formula, space group, method, electron effective mass for density of states calculations [m_e], conduction-band effective DOS at 300 K [cm⁻³], energy distance from the lowest conduction band to the next [eV], effective mass (holes) [m_e], mdh* [m_e], valence band effective density of states Nv at 300 K [cm⁻³]
CdGeO5Sn, "C2/c, monoclinic", r2SCAN meta-GGA, 0.27, 3.5e+18, 3.47, 5.5, 15, 1.5e+21